formula & symmetry & case & method & remark & result \\
\hline
CH$_{3}$NCH$_{2}$/CoSi(100) with mixed Co/Si termination & - & - & optB88-vdW//rev-vdW-DF2 & the same calculation in rev-vdW-DF2 missed its lab check & adsorption energy, with more negative values meaning stronger binding -1.84 eV; ΔE$_{form}$ with CH$_{4}$, NH$_{3}$ and H$_{2}$ gases as the energy reference 1.21 eV \\
alpha-quartz GeO2 & P3121 & C on Ge's site & r2SCAN meta-GGA & this charge state isn't settled & shortest C–O bond length, q = +3 1.28 angstrom; C displacement from the ideal lattice site, charge state +3 0.68 angstrom; shortest C–O bond length, q = +2 1.27 angstrom; C displacement from the ideal lattice site, charge state +2 0.81 angstrom; shortest C–O bond length, q = +1 1.28 angstrom; C displacement from the ideal lattice site, charge state +1 0.68 angstrom \\
OH⁻ attack on the H-rich nitride or polysilazane model cluster SiH$_{3}$-NHSiH$_{3}$ in water with rupture of the Si–N bond & - & 3 extra explicit H2O, [etchant] = 1 M, associative pathway & ωB97M-V/SMD//B3LYP-D4 & this method missed its lab check & reactant complex (RC) electronic energy relative to infinitely separated reactants -24.1 kJ mol⁻¹; E$_{el}$(TS1, Si-O formation) − E$_{el}$(separated reactants) -20.7 kJ mol⁻¹; E$_{el}$(adduct intermediate) − E$_{el}$(separated reactants) -52.5 kJ mol⁻¹; relative electronic energy of transition state 2 (Si-N scission and H transfer, separated reactants as zero) -13.1 kJ mol⁻¹; electronic energy of the product complex relative to the isolated reactants -87.1 kJ mol⁻¹ \\
Zr-doped layered hexagonal AlN with charge-compensating cation vacancies (Zr on 12.5%, vacancies on 4.17% of cation sites), layers held flat & - & stress-free, Al$_{40}$Zr$_{6}$N$_{48}$ SQS supercell, one configuration & DFT (PBEsol) & not checked against measurements & E − E$_{wz}$ 111.6 meV per formula unit \\
gas-phase dissociation AsH(iPr) → AsH + iPr & - & - & PBE0-D3(BJ)//ωB97X-D3(BJ) & not checked against measurements & 0 K bond dissociation energy 2.25 eV \\
amorphous InGaZnO4 (cooled at 270 K/ps) & - & O atom (bonded to 2 In and 1 Ga; 2.99 Å from the defect) at an O vacancy holding one H (charge +1; as H on metal; the missing O was bonded to 2 In and 1 Zn; nearest metals Zn at 1.9 Å, In at 2.1 Å, In at 2.3 Å, Ga at 3.2 Å and Ga at 3.3 Å) & r2SCAN meta-GGA & such values missed their lab check; a learned potential made the glass & electric quadrupole coupling constant C_Q of the O-17 nucleus 5.25 MHz; electric field gradient asymmetry parameter 0.42 \\
O$_{3}$* → O$_{2}$* + O* on Cp-precovered Ru(0001) (1.3 Cp/nm²) & - & in-plane cell area 1.59 nm² & r²SCAN+rVV10//rev-vdW-DF2 & the same calculation in rev-vdW-DF2 missed its lab check on clean surfaces' barriers; no saddle, as the path falls straight to the products; a reactant or product has no intact minimum; further bonds break past the saddle & highest energy on the proposed pathway, relative to the vapor-phase reactant -3.91 eV \\
a-InGaZnO (In:Ga:Zn = 10:1:1) & - & In atom (neighbours O at 2.08, 2.10, 2.13, 2.14 and 2.42 Å; nearest metal In at 3.16 Å; 3.72 Å from the defect) at interstitial H (charge +1; as a hydroxyl; nearest metals In at 2.6 Å, In at 2.6 Å, In at 3.0 Å, In at 3.1 Å and In at 3.2 Å) & r²SCAN ΔSCF & not checked against measurements; a learned potential made the glass; includes a lasting rearrangement of the glass; without the cell's charged background, about 0.2 eV higher per unit of positive charge & In 3d core-level shift (CLS) from the mean In binding energy in the pristine film 0.57 eV \\